DFT results

Compound & Space group & System & Method & Remark & Result \\
\hline
hydroxylated α-quartz SiO$_{2}$(0001) (9.7 geminal OH/nm²) & - & N atom (in C8H25N4Zr; bonded to H, 2 C and Zr; donating an H bond to O) of reacted Zr(NMe2)4 (turned into C8H25N4Zr (with H from the slab, on O)), coverage 0.70 per nm² & PBEsol ΔSCF on r2SCAN+rVV10 geometries & not checked against measurements; other products may be lower & ΔE$_{b}$(N 1s) vs. gas-phase Zr[N(CH3)2]4 (N bonded to 2 C and Zr) 2.20 eV \\
bare monoclinic HfO2(-111) & - & N atom (bonded to 2 C, and to Hf of the surface) of intact adsorbed pyridine, coverage 0.76 per nm² & HSE06 ΔSCF on r2SCAN+rVV10 geometries & not checked against measurements & core-level N 1s binding-energy shift (relative to N bonded to 2 C in gaseous pyridine) 0.79 eV \\
ordered Hf$_{0.5}$Zr$_{0.5}$O$_{2}$ & Pc & complex of a N-on-O substitution and a C-on-O substitution, polar orthorhombic phase, Hf and Zr in alternate (001) planes, charge +1, on the O site with 2 Hf at 2.12 to 2.24 Å and 2 Zr at 2.15 to 2.26 Å and the O site with 2 Hf at 2.13 to 2.25 Å and 2 Zr at 2.13 to 2.26 Å, atom: N with 1 C at 1.32 Å, 2 Zr at 2.17 to 2.22 Å and 2 Hf at 2.39 to 2.71 Å, part of the defect & HSE06 ΔSCF on r2SCAN geometries & such values missed their lab check & ΔE$_{B}$(N 1s) relative to N_O (q = -1) 2.89 eV \\
β-Si3N4 & P63/m & C on N's site next to C on N's site, charge 0, on the N site with 3 Si at 1.73 Å, atom: N with 3 Si at 1.70 to 1.72 Å, 2.8 Å from the defect & PBEsol ΔSCF on r2SCAN geometries & such values missed their lab check & N 1s binding energy shift with respect to the corresponding site in the pristine bulk -0.30 eV; N 1s core-level binding energy shift relative to the average over N sites in the perfect crystal -0.21 eV \\
Mo(110)-(2×1) with 0.5 ML of O in threefold hollow sites & - & N atom (bonded to 2 C and Hf) of intact adsorbed HfCp(NMe2)3, coverage 0.89 per nm² & RPBE ΔSCF on r2SCAN+rVV10 geometries & not checked against measurements; at best metastable, as a reacted form is lower; the hole is probably overscreened in this small cell & ΔE$_{B}$(N 1s) relative to gas-phase CpHf(NMe2)3 (N bound to 2 C and Hf), with Φ of the adsorbate-free surface added to the adsorbate's E$_{B}$ 0.12 eV \\
pseudomorphic Al$_{0.25}$Ga$_{0.75}$N layer on a GaN(0001) substrate & - & N atom (bonded to 1 Al at 1.90 Å and 3 Ga at 1.96 Å; 1.0 Å into the Al0.25Ga0.75N from the interface at the Ga face (0001) of GaN) in a stack & HSE06 ΔSCF & atoms' shifts narrowly missed their lab check; one small model of the interface; the alloy is an ordered stand-in; includes this model's interface dipole & N 1s core-level shift with respect to the mean binding energy in the GaN interior 0.01 eV \\
wurtzite AlN & P63mc & vacancy of Al, charge -3, atom: N with 3 Al at 1.78 to 1.80 Å, 2.1 Å from the defect & PBEsol ΔSCF on r2SCAN geometries & such values missed their lab check & N 1s core-electron binding energy shift (ΔCEBE) relative to the pristine lattice -2.95 eV \\
Ru(0001) with a quarter monolayer of atomic oxygen adsorbed at hcp hollows in a (2×2) arrangement & - & N atom (bonded to 3 H, and to Ru of the surface) of intact adsorbed NH3, coverage 0.99 per nm² & RPBE ΔSCF on r2SCAN+rVV10 geometries & not checked against measurements & E$_{B}$(N 1s) + Φ(adsorbate-free surface) − E$_{B}$(N 1s of N bonded to 3 H in gas-phase NH$_{3}$) -0.37 eV \\
pristine NiAl(110) & - & N atom (bonded to H and 2 C, and to Al of the surface) of intact adsorbed HNEt2, coverage 1.08 per nm² & RPBE ΔSCF on r2SCAN+rVV10 geometries & not checked against measurements & core-level N 1s binding-energy shift (relative to N bonded to H and 2 C in gaseous HNEt2, after adding the adsorbate-free surface's work function) 0.21 eV \\
wurtzite gallium nitride & P6$_{3}$mc & complex of a Ga vacancy and a Sn-on-Ga substitution, charge -2, atom: N with 2 Ga at 1.87 Å and 1 Sn at 1.96 Å, 2.0 Å from the defect & r2SCAN ΔSCF & such values missed their lab check & N 1s core-electron binding energy shift (ΔCEBE) relative to the pristine lattice -1.62 eV; N 1s initial-state CLS vs. defect-free bulk -1.60 eV; core-hole screening component of the nitrogen 1s XPS chemical shift vs. the defect-free crystal -0.02 eV \\
α-Al2O3 & R-3c & Cl on O's site next to N on O's site, charge +2, atom: N with 1 Cl at 1.80 Å and 4 Al at 1.98 to 2.23 Å, part of the defect & HSE06 ΔSCF on r2SCAN geometries & such values missed their lab check; less sure, as charge may have moved towards the hole & ΔE$_{B}$(N 1s) relative to N_O (q = -1) 5.71 eV \\
layer of SiO$_{2}$ on top of Si$_{3}$N$_{4}$ & - & N atom (bonded to 2 Si at 1.62 to 1.65 Å with an angle of 140°; 3.2 Å from the defect's centre; 2.5 Å into the amorphous Si3N4 from the interface) at a Si dangling bond (backed by two N and one O) (charge -1; 0.2 Å into the amorphous Si3N4 from the interface) in a stack & r2SCAN ΔSCF on HSE06 geometries & atoms' shifts narrowly missed their lab check; one small model of the interface & N 1s core-level shift with respect to the mean binding energy in the interior of a-Si$_{3}$N$_{4}$ without the defect -2.31 eV \\
bare W(110) & - & N atom (in C2H6N; bonded to 2 C, and to 2 W of the surface) of the adsorbed product of the step Hf(NMe2)4 → Hf(NMe2)3* + NMe2*, coverage 0.88 per nm² & r2SCAN ΔSCF on r2SCAN+rVV10 geometries & not checked against measurements; the product may have lower forms & N 1s core-electron binding energy shift (ΔCEBE) from N attached to 2 C and one Hf in an isolated Hf(NMe2)4 molecule after adding the work function of the surface without adsorbate 0.58 eV; initial-state N 1s CLS (ref.: N bonded to 2 C and Hf in gas-phase TDMAHf, work function Φ of the adsorbate-free surface added) 2.96 eV; final-state (screening) part of the N 1s shift (relative to N bonded to 2 C and Hf in gaseous Hf(NMe2)4, after adding the adsorbate-free surface's work function) -2.38 eV \\
clean C54-TiSi$_{2}$(001) slab & - & N atom (bonded to H and 2 Si) of intact adsorbed SiMe3(NHSiMe3), coverage 0.64 per nm² & RPBE ΔSCF on r2SCAN+rVV10 geometries & not checked against measurements; the thin slab distorts; the surface is metastable, as it has a lower form; a bond of the surface opens; the hole is probably overscreened in this small cell & core-level N 1s binding-energy shift (relative to N bonded to H and 2 Si in gaseous SiMe3(NHSiMe3), after adding the adsorbate-free surface's work function) -0.60 eV \\
amorphous HfO2 between TiN(001) electrodes with 5.2 more O per nm² & - & N atom (bonded to 1 C at 1.37 Å, 2 Ti at 2.00 to 2.14 Å and 1 Hf at 2.44 Å; bonded to the added C; 1.2 Å outside the electrode's outer plane) at C on O's site (in the electrode's outer plane) in a stack & LAK ΔSCF on r2SCAN geometries & atoms' shifts narrowly missed their lab check; one small model of the interface; the stack has a lower, rebuilt form; includes a wider rearrangement of the stack; atoms move off their sites & N 1s core-level shift relative to the same atom in the defect-free structure 0.55 eV \\
bare (111)-oriented copper surface & - & N atom (in C2H6N; bonded to 2 C, and to 2 Cu of the surface) of the adsorbed product of the step Ti(NMe2)4 → Ti(NMe2)3* + NMe2*, coverage 1.14 per nm² & r2SCAN ΔSCF on r2SCAN+rVV10 geometries & not checked against measurements; the product may have lower forms & N 1s BE shift vs. N bonded to 2 C and Ti in Ti(NMe2)4(g) (adsorbate-free surface WF added) -0.25 eV; initial-state part of the N 1s shift (relative to N bonded to 2 C and Ti in gaseous Ti(NMe2)4, after adding the adsorbate-free surface's work function) 2.12 eV; final-state (screening) part of the N 1s shift (relative to N bonded to 2 C and Ti in gaseous Ti(NMe2)4, after adding the adsorbate-free surface's work function) -2.37 eV \\
amorphous Al$_{2}$O$_{3}$ film on amorphous Si$_{3}$N$_{4}$ & - & N atom (bonded to 2 Si at 1.61 to 1.64 Å with an angle of 116°; 4.1 Å into the amorphous Si3N4 from the interface) in a stack & r2SCAN ΔSCF on HSE06 geometries & atoms' shifts narrowly missed their lab check; one small model of the interface & N 1s XPS peak shift towards higher binding energy from the average position inside the amorphous Si$_{3}$N$_{4}$ -2.03 eV \\
diamond cubic silicon & - & complex of N at an interstitial site and H at an interstitial site, charge 0, atom: N with 1 H at 1.02 Å and 2 Si at 1.70 to 1.71 Å, part of the defect & PBEsol ΔSCF on r2SCAN geometries & such values missed their lab check; one k-point can split like atoms by about 0.3 eV; r2SCAN's shift here is over 25% off that measured for like bonds & ΔE$_{B}$(N 1s) relative to N_Si (q = -1) -0.01 eV \\